Calculated properties

Within r2SCAN+SOC, a monoclinic Mo₂V₅(100) slab (C2/m) (9.0 Å slab) is found to have a density of states N(E) averaged over approximately EF ± 0.2 eV of 0.982 states/eV per atom.